Calculated properties

formula, case, theory, remark, ¹¹⁵In quadrupolar coupling constant C_Q [MHz]
"a-InGaZnO4 (low density, 5.53 g/cc)", "In atom (bonded to 5 O at 2.06 to 2.40 Å), defect-free, melt-quenched sample 6", LAK on r²SCAN geometries, "such values missed their lab check, which had only other elements; a learned potential made the glass", -306